Crystal; Symmetry; Functional; Result
orthorhombic intermetallic Y2CuGa3; Pmm2; r2SCAN; "copper electric field gradient (Vzz) 6.67 ×10²¹ V/m²; Cu quadrupolar asymmetry parameter ηQ 0.19; Cu NQCC (absolute value) 35.5 MHz; highest ν_NQR(Cu) 17.8 MHz"
tetragonal intermetallic Ti2MnIr; P4/mmm; r2SCAN; "ε2 at 0.5 eV excluding the intraband (Drude) term 20; ε2 at 0.75 eV excluding the intraband (Drude) term 15; ε2 at 1 eV excluding the intraband (Drude) term 22; ε2 at 1.25 eV excluding the intraband (Drude) term 26; ε2 at 1.5 eV excluding the intraband (Drude) term 31; ε2 at 2 eV excluding the intraband (Drude) term 46"
K2BaCeSe4; P2/m; r²SCAN+rVV10 shifted to the HSE06 gap; "theoretical E_onset − Eg 0.42 eV; photon energy at which the direct absorption coefficient reaches 10 μm⁻¹ 2.38 eV; α_dir(589 nm) 3.6 per μm; ideal solar cell efficiency η (thickness L = 0.5 μm, direct absorption) 17.4 %"
ScAgInSn; Pmmm; r2SCAN; "scandium 3d density of states at the Fermi energy per eV per scandium atom 0.62; silver 4d density of states at the Fermi energy per eV per silver atom 0.044; indium 5s density of states at the Fermi energy per eV per indium atom 0.055; indium 5p density of states at the Fermi energy per eV per indium atom 0.25; tin 5s density of states at the Fermi energy per eV per tin atom 0.029; tin 5p density of states at the Fermi energy per eV per tin atom 0.16"
rhombohedral rubidium gold iodide (Rb2AuI); R-3m; r²SCAN+rVV10; "n(Rb 4p) per atom summed over filled states 6.0; centroid of the occupied Rb 4p PDOS (E_VBM = 0) -9.76 eV; n(Au 5d) per atom summed over filled states 10; centroid of the occupied Au 5d PDOS (E_VBM = 0) -1.01 eV; n(I 5p) per atom summed over filled states 5.7; centroid of the occupied I 5p PDOS (E_VBM = 0) -0.86 eV"
rhombohedral rubidium bismuth uranium selenide (Rb3BiU3Se8); R-3m; r²SCAN+rVV10; "magnetic polarization J 0.19 T; spin polarization at EF 100 %"
tetragonal lithium lanthanum tantalum oxide (Li2LaTa2O7); I4/mmm; r2SCAN; D(EF) 0.11 per eV per atom
monoclinic thallium bismuth scandium telluride (Tl3Bi2ScTe6); C2/m; r²SCAN+rVV10; valence-band separation Ev1 − Ev2 0.81 eV